tetragonal Zn-Pd-In compound ZnPd2In (space group P4/mmm, #123) / PBEsol / density of states within about 0.2 eV of the Fermi level 0.436 states/eV per atom / mean Fermi velocity 6.502 10⁵ m/s / shear modulus (Hill average) 42.63 GPa / Young's modulus (Hill average) 116.9 GPa / Poisson's ratio (Hill average) 0.371 / longitudinal speed of sound in a polycrystal 4.439 km/s
RhCuAl3 (space group I4mm), on the lattice of AgCuAl3 / r²SCAN / density of states within about 0.2 eV of the Fermi level 0.347 states/eV per atom
tetragonal Ca-Zn-Ag compound Ca3ZnAg2 (space group P4/mmm, #123) / LDA / density of states within about 0.2 eV of the Fermi level 0.761 states/eV per atom
cubic Cu-Pd-Sn compound CuPd2Sn (space group Fm-3m, #225) / HSE06 / density of states within about 0.2 eV of the Fermi level 0.307 states/eV per atom / mean Fermi velocity 11.46 10⁵ m/s